Calculated properties

Nb5Cr4Fe (P4/mmm); r2SCAN (remark: metallic, and in good metals electrons carry most of the heat); bulk modulus divided by modulus of rigidity: 2.97; longitudinal wave velocity: 5.68 km/s; transverse elastic wave velocity vt: 2.74 km/s; Debye sound velocity vD: 3.08 km/s; θ_Debye: 373 K; κL,min: 1.0 W/m·K
In3Mg2Sr2 (#63); r2SCAN (remark: metallic, and in good metals electrons carry most of the heat); bulk modulus divided by modulus of rigidity: 1.74; longitudinal wave velocity: 3.78 km/s; transverse elastic wave velocity vt: 2.16 km/s; Debye sound velocity vD: 2.40 km/s; θ_Debye: 229 K; κL,min: 0.47 W/m·K
Sr2NiRh2 (Cmce); r2SCAN (remark: metallic, and in good metals electrons carry most of the heat); bulk modulus divided by modulus of rigidity: 2.41; longitudinal wave velocity: 4.00 km/s; transverse elastic wave velocity vt: 2.07 km/s; Debye sound velocity vD: 2.31 km/s; θ_Debye: 246 K; κL,min: 0.58 W/m·K
Ti6Bi7SrO24 (#1); r2SCAN; bulk modulus divided by modulus of rigidity: 1.59; longitudinal wave velocity: 4.64 km/s; transverse elastic wave velocity vt: 2.71 km/s; Debye sound velocity vD: 3.01 km/s; θ_Debye: 382 K; κL,min: 1.0 W/m·K
Ir3Ru2La2B4 (#69); r2SCAN (remark: metallic, and in good metals electrons carry most of the heat); bulk modulus divided by modulus of rigidity: 2.03; longitudinal wave velocity: 5.44 km/s; transverse elastic wave velocity vt: 2.96 km/s; Debye sound velocity vD: 3.31 km/s; θ_Debye: 404 K; κL,min: 1.1 W/m·K
Ni5VP6O24 (#146); r2SCAN+U; bulk modulus divided by modulus of rigidity: 2.18; longitudinal wave velocity: 7.03 km/s; transverse elastic wave velocity vt: 3.75 km/s; Debye sound velocity vD: 4.19 km/s; θ_Debye: 549 K; κL,min: 1.6 W/m·K
GaNi6Si (#123); r2SCAN (remark: metallic, and in good metals electrons carry most of the heat); bulk modulus divided by modulus of rigidity: 2.03; longitudinal wave velocity: 6.48 km/s; transverse elastic wave velocity vt: 3.53 km/s; Debye sound velocity vD: 3.94 km/s; θ_Debye: 532 K; κL,min: 1.5 W/m·K
InZnF3 (#221); r2SCAN; bulk modulus divided by modulus of rigidity: 2.79; longitudinal wave velocity: 4.74 km/s; transverse elastic wave velocity vt: 2.33 km/s; Debye sound velocity vD: 2.62 km/s; θ_Debye: 324 K; κL,min: 0.90 W/m·K
CrLi4SbO6 (#5); r2SCAN+U; bulk modulus divided by modulus of rigidity: 1.54; longitudinal wave velocity: 6.76 km/s; transverse elastic wave velocity vt: 3.99 km/s; Debye sound velocity vD: 4.42 km/s; θ_Debye: 629 K; κL,min: 1.9 W/m·K
C7H6HgI2N2 (#14); r2SCAN+rVV10; bulk modulus divided by modulus of rigidity: 2.80; longitudinal wave velocity: 2.22 km/s; transverse elastic wave velocity vt: 1.09 km/s; Debye sound velocity vD: 1.23 km/s; θ_Debye: 149 K; κL,min: 0.41 W/m·K
CoNa5H8 (#65); r2SCAN; bulk modulus divided by modulus of rigidity: 1.37; longitudinal wave velocity: 5.37 km/s; transverse elastic wave velocity vt: 3.26 km/s; Debye sound velocity vD: 3.60 km/s; θ_Debye: 457 K; κL,min: 1.2 W/m·K
GaCo2 (#62); r2SCAN (remark: metallic, and in good metals electrons carry most of the heat); bulk modulus divided by modulus of rigidity: 2.40; longitudinal wave velocity: 5.40 km/s; transverse elastic wave velocity vt: 2.79 km/s; Debye sound velocity vD: 3.13 km/s; θ_Debye: 408 K; κL,min: 1.2 W/m·K